| Compound | Space group | Case | Theory | Result |
|---|---|---|---|---|
| Al<sub>4</sub>MoNi<sub>2</sub>Ti | No. 25 | substitutional Mn impurity at the Mo site, 1/4 substitution | PBEsol | density of states N(E) averaged over approximately E<sub>F</sub> ± 0.4 eV 0.693 states/eV per atom; spin polarization around the Fermi energy -4.27 %; total spin magnetic moment of the cell 1.086 μ_B; largest on-site spin moment 1.984 μ_B |
| Pt7Ag5 | C2/m | - | LDA | density of states N(E) averaged over approximately E<sub>F</sub> ± 0.4 eV 0.661 states/eV per atom |
| D019 Ir<sub>3</sub>Mo | - | substitutional In impurity at the Mo site, dopant: In, 16.7% | r2SCAN | density of states N(E) averaged over approximately E<sub>F</sub> ± 0.4 eV 0.496 states/eV per atom |
| BiPd<sub>8</sub>Sb<sub>3</sub>Sr<sub>4</sub> | No. 42 | - | PBEsol | density of states N(E) averaged over approximately E<sub>F</sub> ± 0.4 eV 0.458 states/eV per atom; energy of mixing ΔE<sub>mix</sub> (reference states: SrPd<sub>2</sub>Bi and SrPd<sub>2</sub>Sb, both in space group Pmmn) 0.029 meV/atom |
| In<sub>5</sub>Zn<sub>2</sub>Zr<sub>4</sub> | No. 10 | - | rVV10 | density of states N(E) averaged over approximately E<sub>F</sub> ± 0.4 eV 0.488 states/eV per atom |
| Ag<sub>4</sub>Cu<sub>3</sub> | No. 166 | neutral N interstitial, supercell size: 28 atoms | TM | density of states N(E) averaged over approximately E<sub>F</sub> ± 0.4 eV 0.307 states/eV per atom |
| CoSi<sub>2</sub>TaZr | No. 119 | substitutional Fe impurity at the Co site, 1/5 substitution | HSE06 | density of states N(E) averaged over approximately E<sub>F</sub> ± 0.4 eV 0.345 states/eV per atom; spin polarization around the Fermi energy 9.08 %; total spin magnetic moment of the cell 11.24 μ_B; largest on-site spin moment 2.892 μ_B |
| BiInMg<sub>14</sub> | No. 123 | - | HSE06 | density of states N(E) averaged over approximately E<sub>F</sub> ± 0.4 eV 0.365 states/eV per atom |
| inverse perovskite InLa<sub>3</sub>N | - | neutral La-site vacancy, supercell size: 40 atoms | PBEsol | density of states N(E) averaged over approximately E<sub>F</sub> ± 0.4 eV 0.622 states/eV per atom |
| V3W5 | Im-3m | - | r2SCAN-L | density of states N(E) averaged over approximately E<sub>F</sub> ± 0.4 eV 0.664 states/eV per atom |
| nickel(II) selenide | No. 164 | neutral Se-site vacancy, supercell size: 36 atoms | r2SCAN+rVV10 | density of states N(E) averaged over approximately E<sub>F</sub> ± 0.4 eV 0.819 states/eV per atom |
| Ba3LaIn4 | P4/mmm | - | r2SCAN | density of states N(E) averaged over approximately E<sub>F</sub> ± 0.4 eV 0.687 states/eV per atom |
| MoSeTe<sub>3</sub>Zr | No. 156 | - | MGGAC | density of states N(E) averaged over approximately E<sub>F</sub> ± 0.4 eV 0.292 states/eV per atom |
| delta-Sb<sub>2</sub>Te | - | substitutional Ag impurity at the Sb site (site 3 of 3), dopant: Ag, 4.17% | r2SCAN+rVV10 | density of states N(E) averaged over approximately E<sub>F</sub> ± 0.4 eV 0.246 states/eV per atom |
| Be<sub>2</sub>Nb<sub>3</sub> | No. 127 | substitutional vanadium impurity at the Nb site (12-fold site), 1/18 substitution | HSE12 | density of states N(E) averaged over approximately E<sub>F</sub> ± 0.4 eV 0.691 states/eV per atom |
| Fe6Pt3PdNi2 | P4/mmm | - | HSE06 | density of states N(E) averaged over approximately E<sub>F</sub> ± 0.4 eV 0.459 states/eV per atom; spin polarization around the Fermi energy -54.07 %; largest on-site spin moment 3.391 μ_B |